| Crystal | Space group | System | Functional | Mean atomic volume [Å³/atom] |
|---|---|---|---|---|
| Zr₃Se₂Te₄ | P3̄m1, #164 | ε_biax = -0.75% in the (0001) plane | HSE06+D3(BJ) | 26.1 |
| Ga4Al3As3Sb4 | R3m | - | DFT (PBEsol) | 26.3 |